| crystal | space group | system | functional | remark | result | experiment |
|---|---|---|---|---|---|---|
| Sr2Pt4Al3Si | C222 | neutral Si-on-Al antisite (4-fold site), 30-atom cell | PBEsol | - | mean outward shift of the defect site's first shell of neighbours -0.063 Å; largest shift of a host atom 0.063 Å | - |
| trigonal Ga2PdY3Mg3 | P31m | neutral Pd antisite on the Ga site (Pd_Ga), 27-atom simulation cell | HSE06 | - | density of states within about 0.4 eV of the Fermi level 0.600 states/eV per atom | - |
| trigonal Ta3TiC2Sn2 | P3m1 | neutral N interstitial (N_i), 32-atom simulation cell | v2-sregTM | - | density of states within about 0.4 eV of the Fermi level 0.463 states/eV per atom | - |
| cubic MnCs2Cl6 | Fm-3m | - | r2SCAN | - | largest spin moment on one atom 3.010 μB | - |
| Y3IrAg2 | P-3m1 | (10-10) surface, 12.8 Å film | vdW-DF3-opt2 | - | work function 3.6 eV | - |
| scheelite-type WCaO4 | - | - | HSE06 | - | lattice constant a 5.263 Å; lattice constant c 11.40 Å; density 6.055 g/cm³; mean distance to the nearest neighbour 1.893 Å; shortest distance between two atoms 1.780 Å | a = 5.243, c = 11.376 Å (scheelite, single crystal, single-crystal X-ray diffraction), density 6.06 g/cm³ (scheelite, 298 K) |
| Mg2TaN3 | Cmc21 | - | HSE06 | - | calculated band gap 4.2 eV | - |
| Mn8BeSn15 | Imm2 | - | HSE03 | - | density of states within about 0.4 eV of the Fermi level 0.471 states/eV per atom; spin polarisation near the Fermi level -36.36 %; largest spin moment on one atom 3.695 μB | - |
| monoclinic Cs5F4Cl | C2/m | - | HSE06 | - | lattice constant a 14.60 Å; lattice constant b 4.390 Å; lattice constant c 11.05 Å; density 4.160 g/cm³; mean distance to the nearest neighbour 3.027 Å; β of the conventional cell 118.9 ° | - |
| V2WMo2 | R-3m | - | HSE06 | doubtful: it includes the strain energy of another functional's geometry | formation energy -0.1 eV per atom | - |
| hexagonal NbTe2 | P6_3/mmc | free-standing 2D crystal, N = 3 layers | r2SCAN | - | calculated band gap 0.0 eV | bulk NbTe2 (phase not stated): band gap 0 eV (metallic, no gap) |
| monoclinic InB4Sb5 | Cm | - | LDA | - | density of states within about 0.4 eV of the Fermi level 0.138 states/eV per atom | - |
| orthorhombic Zn2CdSTeSe | I2_12_12_1 | - | HSE06 | - | calculated band gap 1.1 eV | - |
| Fe4SiGe3 | Im-3m | - | r2SCAN | - | bulk modulus 225 GPa | - |
| orthorhombic ZnSr | Pnma | neutral missing Zn atom (v_Zn), 32-atom simulation cell | LDA | - | density of states within about 0.4 eV of the Fermi level 0.888 states/eV per atom | - |
| monoclinic ZnCaTeO5 | C2/c | (1 1 0)-oriented surface, film thickness 10.1 Å | HSE06 | - | electron affinity 3.2 eV | - |
| Y2Ru3RhSi4 | P-4m2 | neutral Rh-on-Ru antisite (site 3 of 3), 30-atom cell | r2SCAN | - | mean outward shift of the defect site's first shell of neighbours 0.033 Å; largest shift of a host atom 0.033 Å | - |
| beta-Sr2SiO4 | P2_1/c | - | DD-RSH-CAM | - | calculated widest gap near the Fermi level 8.437 eV; calculated gap between filled and empty levels 8.437 eV | - |
| A15 Mo3Pt | Pm-3n | Ni substituting for Pt, 1 in 8 | PBEsol | - | substitution energy 0.6 eV | - |
| cubic CoRuSc2 | Fm-3m | (1 1 0)-oriented surface, film thickness 11.0 Å | r2SCAN | - | density of states within about 0.2 eV of the Fermi level 0.765 states/eV per atom | - |
| tetragonal NiIr4W5 | P4/mmm | (1 0 1)-oriented surface, film thickness 10.8 Å | HSE06 | - | calculated band gap 0.0 eV | - |
| trigonal Al3Co4Ti2 | P-3m1 | neutral Ti antisite on the Co site (Ti_Co) (8-fold site), 36-atom simulation cell | LDA | - | density of states within about 0.4 eV of the Fermi level 0.923 states/eV per atom; net spin moment of the cell 0.041 μB; largest spin moment on one atom 0.012 μB | - |
| hexagonal Ga3RuZr2 | P6_3/mmc | - | r2SCAN | - | lattice constant a 5.243 Å; lattice constant c 8.408 Å | - |
| orthorhombic BiIn2Sr | Pmmn | - | HSE06 | - | density of states within about 0.2 eV of the Fermi level 0.281 states/eV per atom | - |